hexagonal PaPt3 (P6_3/mmc, #194); LDA (remark: doubtful: it includes the strain energy of another functional's geometry); energy of formation -1.0 eV/atom
NiGa2S4 (P-3m1), sheet, 1 layer; rev-vdW-DF2; energy of formation -0.6 eV/atom
monoclinic Zr3SiGe2N8 (C2, #5); PET-OMat-S+D3(BJ) (machine-learned potential); energy of formation -0.9 eV/atom
cubic Sc6TiAlN8 (Fm-3m, #225); PBEsol; energy of formation -1.9 eV/atom
BaSrH3NO6 (P-6); PBE+D3(BJ); energy of formation -1.6 eV/atom
tetragonal RbK2AuO (P4/mmm, #123); PW91; energy of formation -0.8 eV/atom
orthorhombic Pt2GeSi (Pmn2_1, #31); MACE-MPA-0 (machine-learned potential); energy of formation -0.6 eV/atom
monoclinic Bi3SbTe6 (Cm, #8); PBE+D3(BJ); energy of formation -0.2 eV/atom
rhombohedral Li2TaNbO6 (R3, #146); SevenNet-l3i5 (machine-learned potential); energy of formation -2.6 eV/atom
LiAlSiGeO6 (C2); PBE; energy of formation -2.4 eV/atom
monoclinic Ge4InBiSb2Te10 (Pm, #6); r²SCAN (remark: doubtful: it includes the strain energy of another functional's geometry); energy of formation -0.1 eV/atom
CoCuSi2 (Pmn21); PBE; energy of formation -0.2 eV/atom